{"compound": "gas-phase oxidative-addition pathway from Pt(CH₃)₂(CO)₂ + CH₃OH to PtH(CH₃O)(CH₃)₂(CO)₂", "method": "ωB97X-D3(BJ)", "remark": "the path may end in a higher isomer of the product", "q_Hirshfeld(Pt) in the product [e]": 0.46}